DFT results

HSE06 gives ordered Cs0.5Rb0.5AuF4 (Imm2) a calculated minimum direct energy gap of 5.010 eV.

PBEsol gives RbTaF6 (Fm-3m) (under uniaxial strain of +1% in the [001] direction) a calculated minimum direct energy gap of 6.646 eV.

HSE12 predicts that Ga2STe2 (Imm2) has a calculated minimum direct energy gap of 2.730 eV.

PBEsol predicts that ordered Ge0.125Si0.875 (Cm) (-2.4% (001) biaxial strain) has a calculated minimum direct energy gap of 0.827 eV.

PBEsol0 gives Ba4N2FI (R-3m) a calculated minimum direct energy gap of 2.508 eV, a Voigt–Reuss–Hill shear modulus of 22.46 GPa, a Young's modulus (Voigt–Reuss–Hill average) of 58.25 GPa, an elastic stiffness constant C11 of 80.12 GPa, an elastic stiffness constant C12 of 33.91 GPa and an elastic stiffness constant C13 of 31.42 GPa.

LDA predicts that Ag3AlGa2O6 (C2/m) has a calculated minimum direct energy gap of 0.826 eV.

DD-r2SCANH gives Mg2CuAlSe4 (I-42m) (+1.5% (100) biaxial strain) a calculated minimum direct energy gap of 3.218 eV.

HSE06+D3 gives ZrSSe (P2_1/m) a calculated minimum direct energy gap of 1.582 eV.

PBEsol predicts that InGa2P2As (Imm2) has a calculated minimum direct energy gap of 0.671 eV.

mBJ gives ordered Cs0.5Rb0.5AuO2 (Amm2) (P = 3 GPa) a calculated minimum direct energy gap of 2.981 eV.

evGW0@r2SCAN gives KLaSn2O6 (Imm2) (keeping the KLaTi2O6 lattice) a calculated minimum direct energy gap of 5.732 eV.

HSE06 predicts that ordered Mg0.5Hg0.25Zn0.25Te (Pmm2) ((100) plane strained biaxially by +1.6%, remaining dimensions unchanged) has a calculated minimum direct energy gap of 1.644 eV.

HSE06 gives ordered Ba0.5Sr0.5PtO3 (Amm2) a calculated minimum direct energy gap of 2.572 eV.

DD-r2SCANH predicts that SrOCl (C2/m) (keeping the CaOCl lattice) has a calculated minimum direct energy gap of 7.475 eV.

HSE06 predicts that MgPbS2 (C2/m) has a calculated minimum direct energy gap of 2.462 eV.

PBEsol predicts that PbCdSnS3 (P3m1) (+0.75% biaxial strain in the (0001) plane) has a calculated minimum direct energy gap of 0.331 eV.